{"formula": "rhombohedral RbRhTe2", "sg": "R-3m, no. 166", "case": "constrained to the KRhTe2 lattice", "xc": "PBEsol", "remark": "without LO-TO splitting", "highest Γ-point phonon frequency [cm^-1]": 205}